{"formula": "monoclinic HfO2", "sg": "P21/c", "case": "Si on Hf's site", "xc": "r2SCAN with HSE06 band edges", "remark": "further charges may be stable", "(-/2-) charge transition level below the CBM [eV]": 0.69}
{"formula": "CaAgF₆", "sg": "C2/m", "xc": "r2SCAN shifted to the HSE06 gap", "direct-transition absorption coefficient α(589 nm) [per μm]": 3.9}
{"formula": "VFe₁₄Ir", "sg": "Cmmm", "xc": "r2SCAN+SOC", "V orbital moment for magnetization along the b axis [Bohr magnetons]": -0.017, "Ir orbital moment for magnetization along the b axis [Bohr magnetons]": 0.062, "m_orb(Ir) for M ∥ a [Bohr magnetons]": 0.056}
{"formula": "SrMo3O6(PO4)2", "sg": "P21/m", "case": "at 600 K", "xc": "r2SCAN+U", "lattice thermal conductivity κ_L of an individual 100 nm crystallite along the b axis [W m-1 K-1]": 1.6}